Calculations on the reaction Rh(C2H4)2(Cp)* → Rh(cyclo[CCHCHCHCH])(C2H4)2* + H* on Rh(211) precovered with 11.2 H per nm² (simulation cell of 1.78 nm² in the surface plane) with rev-vdW-DF2 (remark: this method missed its lab check on clean surfaces' barriers; the clean surface was searched harder than the layer; the clean surface's value is doubtful) yield a ΔE_TS relative to the clean surface (gas-phase reference for both) of 0.97 eV.
With optB88-vdW//rev-vdW-DF2, we obtain for the reaction BH3* → BH2* + H* on Mo(110) precovered with 10.7 O per nm² (1.12 nm² cell) (remark: the same calculation in rev-vdW-DF2 missed its lab check on clean surfaces' barriers; the layer has a lower arrangement that the search missed; the layer rearranges into a higher form than its reference, and a lower one may exist) a ΔE_TS relative to the clean surface (gas-phase reference for both) of 0.57 eV.
Calculations on the reaction CH3OH* → CH2OH* + H* on Ru(10-15) precovered with 1.2 chd per nm² (1.69 nm² cell, chd: 1,3-cyclohexadiene) with r²SCAN+rVV10//rev-vdW-DF2 (remark: the same calculation in rev-vdW-DF2 missed its lab check on clean surfaces' barriers; the clean surface's cell may differ in width) yield a ΔE_TS relative to the clean surface (gas-phase reference for both) of 0.32 eV.
Calculations on the reaction Ir(EtCp)(cod)* → Ir(cyclo[C(CHCH3)CHCHCHCH])(cod)* + H* on Ir(211) precovered with 7.7 CO per nm² (1.82 nm² cell, cod: 1,5-cyclooctadiene) with rev-vdW-DF2 (remark: this method missed its lab check on clean surfaces' barriers; the clean surface was searched harder than the layer; it binds differently on the clean surface) yield a ΔE_TS relative to the clean surface (gas-phase reference for both) of 2.34 eV.